DFT results

According to HSE06, ordered Hf₀.₅Ti₀.₅Ni₃ in Cmmm, no. 65 has a computed band-gap energy of 0.00 eV.
At the GW (G₀W₀@HSE06) level, O3 S1 in P2₁/c, no. 14 ((010) plane strained biaxially by +3%) shows a computed band-gap energy of 9.78 eV.
According to HISS, MgZnPb2As4 in I-4 (on the lattice of MgZnSn2As4) has a computed band-gap energy of 0.60 eV.
According to HSE06, NaGeP in R3m has a computed band-gap energy of 1.16 eV.